compound, system, theory, remark, equilibrium length of the newly formed O-Hf bond in the optimized product structure [Å]
fluorinated monoclinic HfO₂(1̄11) surface at a F coverage of 18.3 nm⁻², "ligand transfer F* + Hacac → acac* + HF, which hands acac to a top Hf atom (originally bonded to 5 F and 3 O), 1.31 nm^2 surface supercell", r2SCAN+rVV10, "the starting site has a lower form; the surface is metastable, as it has a lower form", 2.05